Calculated properties

At the hybrid DFT (HSE06) level, VWRhAg (Pmmm) shows a calculated band gap Eg of 0.00 eV. At the r²SCAN+SOC level, Sc6SbAs2Se3 (C2/m) shows a calculated band gap Eg of 0.00 eV. According to SCAN, Ag3Sn (Pmm2) has a calculated band gap Eg of 0.00 eV. When Ag3Sn (Pmmn) is measured, the band gap is 0 eV (a metal, no gap). According to DFT (PBEsol), tetragonal zircon bismuth orthovanadate has a calculated band gap Eg of 2.54 eV.